We ran r²SCAN+rVV10 on Al(NO3)2F (R-3, rhombohedral) and found that its calculated lowest direct bandgap is 3.99 eV.
We ran HSE06 on Rb2SnO2S (Cmcm) and found that its calculated lowest direct bandgap is 3.48 eV.
We ran HSE06 on Ba3Mn4Zn4As4Te5 (P4_2/mmc, tetragonal) and found that its calculated lowest direct bandgap is 1.24 eV and its calculated band gap in the presence of spin-orbit coupling is 1.16 eV.
In experiments on PtS (P42/mmc), the band gap is 0.64 eV (thermal gap). In experiments on PtS (cooperite, P42/mmc), the density is 10.254 g/cm³ (X-ray). We ran HSE06 on PtS (I4/mmm, tetragonal) and found that its calculated lowest direct bandgap is 1.21 eV, its crystallographic density Dx is 8.46 g/cc and its formation energy ΔEcp relative to the most competing phases is 145 meV/atom.
We ran r2SCAN on La2In3N5 (Cmc2_1, orthorhombic) and found that its calculated lowest direct bandgap is 1.41 eV.
When Cs8In6Si7O26 (P1) is calculated with r²SCANh, the calculated lowest direct bandgap is 3.45 eV, the crystallographic density Dx is 4.96 g/cc and the formation energy ΔEcp relative to the most competing phases is 72 meV/atom.
We ran HSE06 on MgTeO4 (P2_1/c, monoclinic) and found that its calculated lowest direct bandgap is 3.35 eV.
We ran HSE06 on CuCdAlS3 (Cm, monoclinic) and found that its calculated lowest direct bandgap is 1.93 eV and its calculated band gap in the presence of spin-orbit coupling is 1.93 eV.
When Ba3Zn3N4 (C2, monoclinic) is calculated with r2SCAN, the calculated lowest direct bandgap is 0.69 eV.
When Sc2O3 (cubic, Ia-3) is measured, the band gap is 6.0 eV and the density is 3.86 g/cm³ (293 K). When Sc2O3 (R-3c) is calculated with HSE06, the calculated lowest direct bandgap is 6.19 eV, the crystallographic density Dx is 3.94 g/cc and the formation energy ΔEcp relative to the most competing phases is 40 meV/atom.
When Cu2TiO3(SeO3) (Pbcm, orthorhombic) is calculated with r²SCAN+rVV10, the calculated lowest direct bandgap is 1.10 eV.
We ran r²SCAN+rVV10 on Pb3Se4 (P2, monoclinic) and found that its calculated lowest direct bandgap is 0.54 eV.